DFT results

Gd2ZrO5 in Cmcm | SevenNet-l3i5 (machine-learned potential) | bulk elastic modulus: 134 GPa
CdZn3S2Se2 in Cm | PET-OMat-S (machine-learned potential) | bulk elastic modulus: 57 GPa
Hf4C2SbAs in P-6m2 | PBEsol | bulk elastic modulus: 166 GPa
Ba4Mg4Si3Ge in No. 6 | r2SCAN | bulk elastic modulus: 35 GPa
Ti6W3Co2Ni in No. 65 | EAM (force field) | bulk elastic modulus: 165 GPa
Ag5Cu4 in No. 69 | PBEsol | bulk elastic modulus: 133 GPa
Zr3ScCo8Al4 in No. 221 | r2SCAN | bulk elastic modulus: 149 GPa
BaZrIr in No. 129 | PBEsol | bulk elastic modulus: 50 GPa